Calculated properties

With HISS, we obtain for substitutional Co on the Ti site (Co(Ti)) in rutile (TiO₂) (net spin 2 μB at charge +1 and 1 μB at charge 0) (remark: one charge is never the lowest (negative U); the same atoms are lower as another defect; depends on the cell's size; the host itself traps this carrier about as well; this method missed its lab check) a transition level above valence band (+1/0) of 1.20 eV and a transition level below conduction band (+1/0) of 2.96 eV.
Calculations on Se on As's site next to a vacancy of Ga in zinc-blende GaAs (F-43m) (charge -1, spin 1/2, about Cs symmetry) with r²SCAN on HSE06 geometries (remark: probably depends on the cell's size) yield a net spin on all the As atoms of 0.85 electrons, a net spin on all the Ga atoms of 0.15 electrons and a net spin on all the Se atoms of 0.01 electrons.
Calculations on a Cl atom (in Cl3Zr; bonded to Zr, and to Ga of the surface; one of 2 alike) of reacted ZrCl4 (split into Cl3Zr (on Ga and O) and Cl (on Ga)) on bare β-Ga₂O₃ (010) surface (coverage 0.73 per nm²) with HSE06 ΔSCF on r²SCAN+rVV10 geometries (remark: its lab check passed, but had no case like this; the surface is metastable, as it has a lower form; other products may be lower) yield a core-level Cl 2p3/2 binding energy (from the vacuum level of the adsorbate-free surface, calibrated to one measured line) of 204.68 eV.
Calculations on an O atom (bonded to 3 In and 1 Zn; 3.07 Å from the defect) at an O vacancy with one H 4.1 Å away (charge -1; as H on metal; the missing O was bonded to 3 In and 1 Ga; the metals nearest to the vacant site are In at 1.6 Å, In at 1.7 Å, In at 2.5 Å, In at 3.3 Å and In at 3.4 Å) in amorphous In-Ga-Zn-O (In:Ga:Zn = 4:1:1) with LAK on r²SCAN geometries (remark: such values missed their lab check; a learned potential made the glass; it may ionize in a larger cell; metals trap two of the electrons, and in HSE06 such forms are almost never as stable as charge +1) yield a quadrupole coupling C_Q of ¹⁷O of 3.29 MHz.
With HSE, we obtain for oxygen vacancy in TiN(001)/m-HfO₂(010)/TiN(001) stack with 7.5 extra O atoms per nm² (4.5 Å from the electrode's outer plane at interface 2, in the monoclinic HfO2, at a site bonded to 4 Hf, 9.4×10¹³ per cm²) (remark: one site in one model; includes a wider rearrangement of the stack; not checked against measurements) a formation energy at the electrode's Fermi level (against O2 molecules) of 4.87 eV, a scavenging energy to move this site's O into the electrode (negative if favourable) (on an inner site of the electrode's N, which is pushed towards the interface or into it) of 4.30 eV, a scavenging energy to move this site's O into the electrode (negative if favourable) (in a vacancy of N that the electrode already has) of 0.13 eV and an energy to move this site's O to the nearer interface (negative if favourable) of 2.60 eV.
Calculations on an O atom (neighbours Ga at 1.84 Å (which has 4 O), Zn at 1.98 Å (4 O), Zn at 2.01 Å (3 O); 2.67 Å from the defect) at an O vacancy holding two H (charge 0; as two H on metals; the missing O was bonded to 1 Ga and 2 Zn; nearest metals Ga at 1.8 Å, Zn at 2.0 Å, Zn at 2.1 Å, Zn at 2.8 Å and Zn at 3.7 Å) in amorphous GaZnO_x (Ga/Zn = 1/1) with r²SCAN (remark: not checked against measurements; a learned potential made the glass; with the core hole its sign may differ) yield an initial-state O 1s binding-energy shift (relative to its element's mean in the defect-free film) of 0.03 eV and an initial-state O 1s binding-energy shift (relative to the same atom without the defect) of 0.44 eV.
Calculations on the ligand transfer F* + TiCl4 → Cl* + TiFCl3, which hands Cl to a top Hf atom (originally bonded to 5 F and 3 O; already with 2 Cl in place of as many F; already 2.8 Å from its original site) on fluorinated monoclinic HfO2(-111), with 18.3 F per nm² (1.31 nm² cell) with r²SCAN+rVV10 (remark: this method missed its lab check on barriers; a higher saddle may lie on the way; a ligand has nearly transferred in the adsorbed state; a lower path may exist; a more strongly bound state lies off this path; includes a rearrangement after desorption; the barrier may be largely the molecule's release from another site; the starting surface has a lower form; the surface is metastable, as it has a lower form) yield an overall barrier (largest rise from any state to a later one, desorption included) of 1.54 eV.
With r²SCAN+rVV10, we obtain for dicobalt hexacarbonyl tert-butylacetylene adsorbed on bare Pt(111) (coverage 0.94 per nm², intact) (remark: this method missed its lab check; the program warned about an electronic state; partly dissociated, with a bond stretched by over 18%; at best metastable, as a reacted form is lower in r2SCAN+rVV10) an adsorption energy (negative if bound) of -5.72 eV.
With HSE, we obtain for the complex formed by an O vacancy and substitutional Ga on the Mg site (V(O)–Ga(Mg)) in MgO (Fm3̄m) (in its lowest form at each charge) (remark: the supercell may bias an open shell's anisotropy; not checked against measurements) a change in formation energy at a hydrostatic volume change of -1.5% (charge 0) of 109 meV, a change in formation energy at a hydrostatic volume change of +1.5% (charge 0) of -113 meV, a change in formation energy at -2% biaxial strain in the (001) plane in the most favourable orientation (charge 0) of 150 meV, a change in formation energy at +2% biaxial strain in the (001) plane in the most favourable orientation (charge 0) of -298 meV, a change in formation energy at -1% strain under uniaxial stress along [110] in the most favourable orientation (charge 0) of 35 meV and a change in formation energy at +1% strain under uniaxial stress along [110] in the most favourable orientation (charge 0) of -69 meV.
With r²SCAN, we obtain for an O atom (bonded to 4 In at 2.13 to 2.35 Å) in amorphous In-Ga-Zn-O (In:Ga:Zn = 10:1:1) (defect-free, quenched sample 6) (remark: such values missed their lab check; a learned potential made the glass; the sign means little, as η is near 1) a quadrupole coupling C_Q of ¹⁷O of -3.59 MHz and a field-gradient asymmetry η of 0.97.
With r²SCAN+rVV10, we obtain for Ba-doped polar orthorhombic Hf₀.₅Zr₀.₅O₂ (Pca2₁) with Ba on 3.12% of cation sites and charge-compensating vacancies on 1.56% of O sites ((111) film at -1% biaxial strain, one quasi-random Zr16Hf15BaO63 cell, uniform polarization reversal with oxygen crossing the cation planes, through Pbcm) a volume per cation site (at the transition state) of 32.90 Å³ and a calculated band gap (at the transition state) of 4.12 eV.
Calculations on gaseous BF2(NH3) (name: amminedifluoroboron) with binary-encounter-Bethe (BEB) theory on G0W0 levels//ωB97X-D3(BJ) (remark: not checked against measurements) yield an electron energy at the peak of the ionization cross section of 94 eV.
With LAK on r²SCAN+rVV10 geometries, we obtain for 2H-phase WSe₂ (P63/mmc) with 2.08% Sb-for-Se substitution (dopant concentration 6.7×10²⁰ cm⁻³) (bulk layered crystal, periodic array of neutral dopants, at the undoped r2SCAN+rVV10 lattice, no spin-orbit coupling) (remark: the same calculation in HSE06 missed its lab check) an optical effective mass (undoped host with as many holes in rigid bands) of 0.829 m_e and a unscreened plasma energy (undoped host with as many holes in rigid bands) of 1.06 eV.
Calculations on zinc blende Al0.75Sc0.25N with Ca on 8.33% of the cation sites and Zr on 8.33% of the cation sites (stress-free, one quasi-random Al28Sc12Zr4Ca4N48 cell) with r²SCAN+rVV10 yield a volume per cation site of 24.51 Å³.
Calculations on the band of the bend of CH bonded to two C and Ir (the 2nd highest in wavenumber of 5 such; one mode per cell) at the reacting site after the step RuCp2 → Ru(C5H5)* + C5H5* on bare Ir(111) (1.0 nm² cell) with r²SCAN+rVV10 (remark: such values missed their lab check in r2SCAN+rVV10; the product may have lower forms) yield a harmonic wavenumber of 1254 cm-1 and a harmonic wavenumber with D in place of H of 977 cm-1.
With r²SCAN, we obtain for Ho-doped polar orthorhombic ZrO₂ (Pca2₁) with Ho on 18.8% of cation sites and charge-compensating vacancies on 4.69% of O sites (stress-free, one quasi-random Zr26Ho6O61 cell) (remark: not checked against measurements; the polar phase is strongly distorted; a more distorted form of the stress-free polar phase is lower) a lattice constant a of 5.259 Å, a lattice constant b of 5.139 Å and a lattice constant c of 5.175 Å.
Calculations on reacted SiH2Br2 (split into BrH2Si (on Cu) and Br (on Cu)) on bare Cu(111) slab (coverage 1.14 per nm²) with r²SCAN on r²SCAN+rVV10 geometries (remark: other products may be lower) yield a work function with the adsorbate of 4.81 eV.
Calculations on the complex formed by substitutional C on the N site and substitutional C on the N site (C(N)–C(N)) in 2H-AlN (charge +3, spin 1/2, about Cs symmetry, nucleus: N with 4 Al at 1.85 to 1.90 Å, 3.33 Å from the atom with the most spin) with r²SCAN on HSE06 geometries yield a quadrupole coupling eQVzz/h of ¹⁴N of -0.20 MHz and a net spin on the atom (in its Voronoi cell) of 0.026 electrons.
With r²SCAN with a full core hole, we obtain for an O atom (neighbours Zn at 1.99 Å (which has 4 O), In at 2.03 Å (5 O), In at 2.09 Å (6 O), In at 2.23 Å (6 O)) in amorphous InZnO_x (In/Zn = 2/1) (defect-free, quenched sample 6, 1 eV broadening, energy scale calibrated to ZnO's measured peak) (remark: such values missed their lab check; a learned potential made the glass) an onset of the O K-edge absorption (where the cross-section reaches 0.25 Mb) of 532.02 eV, a centroid of the O K-edge absorption (over 528 to 548 eV) of 538.71 eV, a peak energy of the O K-edge absorption (1st of 3 peaks) of 534.0 eV, a peak energy of the O K-edge absorption (2nd of 3 peaks) of 536.5 eV and a peak energy of the O K-edge absorption (3rd of 3 peaks) of 539.6 eV.
With r²SCAN on HSE06 geometries, we obtain for the complex formed by a substitutional C dopant and a substitutional Bi dopant (C(Ge)–Bi(Ge)) in diamond-cubic Ge (Fd3̄m) (at the measured lattice, charge 0, spin 1/2, about C3v symmetry, nucleus: Ge with 3 Ge at 2.43 Å and 1 Bi at 2.72 Å, 4.47 Å from the atom with the most spin, mean of 3 alike) a net spin on the atom (in its Voronoi cell) of 0.080 electrons.
With r²SCAN+rVV10, we obtain for one triplet O2 molecule in amorphous Al3O3N (at one cell's bottleneck, centred 1.08 Å from the nearest atom of the undisturbed glass, closest contact O to Al 2.01 Å) (remark: not checked against measurements; a learned potential made the glass; bonds of the glass change; the search can miss sites where the gas takes an electron or reacts; for the intact gas, which may also react with the glass; the gas is partly an ion, which semilocal DFT favours; some of the gas's spin passes to the glass; the barrier is only a lower bound for its path) a barrier to permeation (highest point of the easiest path through the glass, relative to the free gas) of 3.52 eV, a barrier to diffusion (highest point of the easiest path through the glass, relative to the lowest site) of 1.75 eV and a zero-point correction to the barrier to permeation of 0.05 eV.
With RPBE + transition-state theory with a kT/h prefactor, we obtain for a Ga dangling bond back-bonded to three N atoms near the interface of SiO₂ on the polar faces of Al₀.₂₅Ga₀.₇₅N (0.6 Å into the Al0.25Ga0.75N from interface 1, the metal face, (0001), of Al0.25Ga0.75N against SiO2, total charge 0, reaction: among the atoms of Ga-H + H2O, a step that breaks Ga-H, Ga-O and O-H and forms Al-O, Ga-O and H-H) (remark: one path at one site in one model; a more direct path may be much lower; may include a change elsewhere in the stack; not checked against measurements) a log10 of the zero-point-corrected forward rate per second (at 125 °C) of 0.4, a log10 of the zero-point-corrected forward rate per second (at 400 °C) of 5.7, a log10 of the zero-point-corrected reverse rate per second (at 125 °C) of 10.2 and a log10 of the zero-point-corrected reverse rate per second (at 400 °C) of 11.5.
With HSE, we obtain for substitutional P on the Sb site (P(Sb)) in BiSbTe₃ (P2/m) (an ordered alloy) a distance from the P atom to its nearest neighbour, Te (charge 0) of 2.54 Å and a displacement of the P atom from the lattice site (charge 0) of 0.35 Å.
Calculations on Ni diffusion along the coincidence-site-lattice interface between Rh(111) and Al-terminated α-Al₂O₃(0001) (matched at 3:1 surface cells, rotated by 30°, Al2O3 strained by -2.2% and -2.2%) with RPBE (remark: the same calculation in r2SCAN missed its lab check; an idealized interface; the cell's two interfaces act on each other across the thin layer) yield a migration barrier of the pair of substitutional Ni and a vacancy on Rh sites (along [-101]) of 1.45 eV, a migration barrier of the pair of substitutional Ni and a vacancy on Rh sites (along [1-21]) of 1.45 eV, a migration barrier of the Ni interstitial or interstitialcy (along [-101]) of 1.24 eV and a migration barrier of the Ni interstitial or interstitialcy (along [1-21]) of 1.24 eV.
With rev-vdW-DF2, we obtain for ligand loss from Al(N(CH₃)₂)2F* to give Al(N(CH₃)₂)F* and N(CH₃)₂* on aluminum/ruthenium-terminated RuAl(110) (remark: this method missed its lab check) an activation barrier from the adsorbed reactant of 0.54 eV and an energy of the transition state relative to the gas-phase reactant of -2.34 eV.
With HSE06 ΔSCF on r²SCAN+rVV10 geometries, we obtain for an O atom (in AlClHO; bonded to H and Al; accepting an H bond from O) of the adsorbed product of the step O-AlCl2* + H2O → O-AlCl(OH)* + HCl (earlier: AlCl3 monomer binds at O-H and loses Cl as HCl) on hydroxylated (0001) surface of hexagonal La₂O₃ with 10.0 OH groups per nm² (coverage 0.83 per nm²) (remark: its lab check passed, but had no case like this; one of several forms of this termination; the surface is metastable, as it has a lower form; the substrate's O line converged slowly; the product may have lower forms; a little less sure, as it converged slowly) a core-level O 1s binding-energy shift (relative to the substrate's own line) of 3.58 eV.
Calculations on the gas-phase oxidative addition MoHCp(CO)2 + CH3CH2I → MoH(C2H5)CpI(CO)2 with transition-state theory with Eckart tunneling on ωB97M-V//ωB97X-D3(BJ) (remark: this method missed its lab check on rates; may be far slower at low pressure; backside and radical paths weren't searched) yield a log10 of the reaction probability per collision (100 °C, high-pressure limit) of -11.4, a log10 of the reaction probability per collision (200 °C, high-pressure limit) of -10.3, a log10 of the reaction probability per collision (300 °C, high-pressure limit) of -9.6 and a log10 of the reaction probability per collision (400 °C, high-pressure limit) of -9.0.
With r²SCAN molecular dynamics, we obtain for a recoil event initiated on the boron sublattice of BN (hexagonal BN structure, bonded to 3 N, 192-atom cell at 0 K, at r2SCAN+rVV10's lattice, kicked along [0.37 -1 0.63 0.62], 58° from pointing at a bonded neighbour, on a line that passes 0.6 Å from the N atom 4.1 Å ahead, one trajectory after a recoil of 39.1 eV) a number of vacant B sites left of 1, a number of vacant N sites left of 0.00, a number of atoms left out of place (interstitial, shifted or on another element's site) of 1, a number of atoms that took a like atom's site of 0.00 and a final distance of the struck atom from its site of 5.9 Å.
Calculations on an Ag interstitial defect (Agᵢ) in hawleyite (CdS) (in the growth that favours it most, with chemical potentials relative to the elements of 0 eV for Ag) with r²SCAN with HSE06 band edges + a hydrogenic model with r²SCAN's band mass (remark: a lower state may be missing; not checked against measurements) yield a formation energy with Fermi level at valence band top (charge 0) of 1.73 eV.
Calculations on gaseous TaF4(NH2) (name: amidotetrafluorotantalum) with binary-encounter-Bethe (BEB) theory on G0W0 levels//ωB97X-D3(BJ) (remark: not checked against measurements) yield an electron-impact ionization rate coefficient (Maxwellian electrons, kT = 2 eV) of 6e-17 m³/s, an electron-impact ionization rate coefficient (Maxwellian electrons, kT = 3 eV) of 7.7e-16 m³/s, an electron-impact ionization rate coefficient (Maxwellian electrons, kT = 5 eV) of 7.3e-15 m³/s and an electron-impact ionization rate coefficient (Maxwellian electrons, kT = 10 eV) of 5.2e-14 m³/s.
Calculations on the complex formed by a Sb vacancy and substitutional Si on the Sb site (V(Sb)–Si(Sb)) in cubic GaSb (charge +2, atom: Ga with 1 Si at 2.39 Å and 2 Sb at 2.64 Å, 2.4 Å from the defect) with PBEsol ΔSCF on r²SCAN geometries (remark: such values missed their lab check, which had only other elements; one k-point can split like atoms by about 0.3 eV; less sure, as charge may have moved towards the hole) yield a core-level Ga 2p binding-energy shift (relative to the perfect crystal) of 0.42 eV.
Calculations on the complex formed by a H interstitial defect and a substitutional S dopant (Hᵢ–S(C)) in C (Fd3̄m) (charge +1, C3v symmetry, local vibrational mode: the 2nd highest of 2, a bend or wag of H across its bond to S, 2-fold degenerate) with HSE06 at r²SCAN's lattice yield a harmonic wavenumber of 1999 cm-1.